Computed values

isolated Cs atom on a suspended pristine 1T-PtSe2 monolayer | r2SCAN+rVV10 (remark: this method missed its lab check; may not be converged) | penetration transition-state energy vs. free atom: 4.16 eV | energy at the through-sheet saddle point with respect to bulk cesium: 4.94 eV
one molybdenum atom on an unsupported, defect-free monolayer of GaSe | HSE06+rVV10 on r2SCAN+rVV10 geometries (remark: the same calculation in r2SCAN+rVV10 missed its lab check; the top is a crossing of two electronic states) | penetration transition-state energy vs. free atom: -0.38 eV
single Sc atom on unsupported 1H-phase MoSe2 monolayer with a pore left by removing one Mo and its full shell of six Se | r2SCAN+rVV10 (remark: this method missed its lab check; may not be converged; includes a lasting relaxation of the sheet; the empty opening is metastable) | penetration transition-state energy vs. free atom: -6.80 eV | energy at the through-sheet saddle point with respect to bulk scandium: -2.61 eV | transition-state energy for passing through the sheet, relative to an adatom on the pristine sheet: -4.80 eV
Ta single atom on pristine 2D hexagonal bilayer SiO2, free-standing | r2SCAN+rVV10 (remark: this method missed its lab check; a lower path may be missing) | penetration transition-state energy vs. free atom: 0.42 eV | energy at the through-sheet saddle point with respect to bulk tantalum: 8.72 eV
single Ta atom on free-standing monolayer 1H-WS2 with one S of the top layer substituted by O | r2SCAN+rVV10 (remark: this method missed its lab check) | penetration transition-state energy vs. free atom: -0.59 eV | energy at the through-sheet saddle point with respect to bulk tantalum: 7.72 eV | transition-state energy for passing through the sheet, relative to an adatom on the pristine sheet: 1.77 eV
lone Al adatom on a suspended 1H-MoS2 sheet, one layer thick, with a 21.8° tilt boundary of pentagons and heptagons with S-S bonds | RPBE on r2SCAN+rVV10 geometries (remark: the same calculation in r2SCAN+rVV10 missed its lab check; the highest hop lies on one face, not in the crossing) | penetration transition-state energy vs. free atom: -1.77 eV | transition-state energy for passing through the sheet, relative to an adatom on the pristine sheet: -0.78 eV
Mo single atom on pristine 1H-phase WS2 monolayer, free-standing | rev-vdW-DF2 on r2SCAN+rVV10 geometries (remark: the same calculation in r2SCAN+rVV10 missed its lab check) | penetration transition-state energy vs. free atom: 1.43 eV
single Fe atom on freestanding monolayer 1H-WSe2 with one W and three adjacent Se atoms removed from the upper face | HSE06+rVV10 on r2SCAN+rVV10 geometries (remark: the same calculation in r2SCAN+rVV10 missed its lab check; the top is a crossing of two electronic states) | penetration transition-state energy vs. free atom: -4.10 eV | transition-state energy for passing through the sheet, relative to an adatom on the pristine sheet: -3.76 eV
isolated Ti atom on defective free-standing ML 1T-TiS2 (one V_S, upper S sublayer) | HSE06+rVV10 on r2SCAN+rVV10 geometries (remark: the same calculation in r2SCAN+rVV10 missed its lab check) | penetration transition-state energy vs. free atom: -3.46 eV | transition-state energy for passing through the sheet, relative to an adatom on the pristine sheet: 1.38 eV
one Cr atom on free-standing monolayer 1T-HfSe2 with one Se vacancy in the upper face | HSE06+rVV10 on r2SCAN+rVV10 geometries (remark: the same calculation in r2SCAN+rVV10 missed its lab check; may not be converged) | penetration transition-state energy vs. free atom: -0.97 eV | transition-state energy for passing through the sheet, relative to an adatom on the pristine sheet: 1.07 eV
Cu adatom on a free-standing 1H-MoTe2 monolayer containing a single top-layer Te vacancy | r2SCAN+rVV10 (remark: this method missed its lab check; the highest hop lies on one face, not in the crossing) | penetration transition-state energy vs. free atom: -1.64 eV | energy at the through-sheet saddle point with respect to bulk copper: 2.50 eV | transition-state energy for passing through the sheet, relative to an adatom on the pristine sheet: 0.12 eV
one V atom on free-standing pristine monolayer 1H-MoSe2 | rev-vdW-DF2 on r2SCAN+rVV10 geometries (remark: the same calculation in r2SCAN+rVV10 missed its lab check; the top is a crossing of two electronic states) | penetration transition-state energy vs. free atom: -1.25 eV